crystal  space group  case  theory  remark  Q_vac (equilibrium, from the most stable site) [eV]
Zr  P63/mmc  dissolved K  r2SCAN  this method missed its lab check on differences between solutes  2.67